Calculated properties

At the LAK on r2SCAN geometries level, a Ga atom (bonded to 4 O; 3.27 Å from the defect) at an O vacancy holding one H (charge +1; as H on metal; the missing O was bonded to 3 In and 1 Ga; nearest metals Ga at 1.9 Å, In at 2.2 Å, In at 2.4 Å, In at 2.6 Å and Ga at 3.6 Å) in InGaZnO4 in the amorphous state (remark: such values missed their lab check; a learned potential made the glass) shows a ⁷¹Ga quadrupole coupling constant (C_Q) of 12.6 MHz.